According to DFT-PBEsol, AgCu2Sn [No. 38] (-0.75% equibiaxial strain in (100)) has a cell volume per atom of 15.3 Å³/atom. At the GFN1-xTB (tight binding) level, 4H-silicon carbide [No. 186] (+1.5% equibiaxial strain in (0001)) shows a strain energy per atom of 7.569 meV atom⁻¹ and a direction-averaged in-plane stress σip (positive for tension) of 6.996 GPa. According to DFT-PBEsol, HfZr2Nb2N5 [No. 71] (+2% equibiaxial strain in (001)) has a longest Nb bond length in the first coordination shell of 2.284 angstrom and a strain perpendicular to the (001) plane of -1.589 %. At the EAM (force field) level, Ni3Al4 [C2/m] shows a cell volume per atom of 13.9 Å³/atom. According to DFT-PBE, a sheet of ordered WSe0.5Te1.5 (uniaxial ΔL/L0 = +3% along the in-plane direction orthogonal to a shortest lattice vector) has a lowest optical-branch frequency at the BZ center (negative for an imaginary mode) of 69.98 cm-1. According to DFT-PBEsol, a sheet of HfSTe has a lattice parameter along the a axis of 3.679 angstrom, a b of 6.471 angstrom, a nearest-neighbor distance averaged over all atoms of 2.637 angstrom and a thickness d from the bottommost to the topmost atom of 3.808 angstrom. According to DFT-PBE, Be15Ti6Co8 [No. 225] has a maximum site-projected spin moment of 0.000 Bohr magnetons. At the PET-OMat-S (machine-learned potential) level, Co3Ni2Si10 [C2/m] (-1.5% biaxial strain in the (001) plane) shows a cell volume per atom of 12.7 Å³/atom. At the DFT-PBEsol level, cubic lead titanate [No. 221] shows a direction-averaged hole mass mh (harmonic mean) of 0.416 mₑ. At the DFT-PBE level, TaVO5 [No. 1] (keeping the TaNbO5 lattice) (remark: doubtful) shows a direction-averaged hole mass mh (harmonic mean) of 2.323 mₑ. According to LAK, alpha-NiS [P63/mmc] (remark: doubtful: it includes the strain energy of another functional's geometry) has a formation energy of -0.28 eV per atom. Measurements on NiS (P63/mmc) find a formation enthalpy of -92.8 kJ/mol (NiAs type, 298 K). According to DFT-HSE06, 1T-SnSSe has a calculated direct band gap of 2.053 eV. At the PET-MAD-S 1.6+D3(BJ) (machine-learned potential) level, MgCdZn2Se4 [No. 6] shows an incompressibility of 55 GPa. According to MS2, In8N5P3 [No. 156] (remark: doubtful: it includes the strain energy of another functional's geometry) has a formation energy of 0.10 eV per atom. At the PET-OMat-S (machine-learned potential) level, IrCoNi2Si4 [No. 6] shows a lowest optical-branch frequency at the BZ center (negative for an imaginary mode) of 123.8 cm-1. According to DFT-PBEsol, ordered YIn0.5Ga2.5 [No. 139] has a calculated energy gap of 0.00 eV.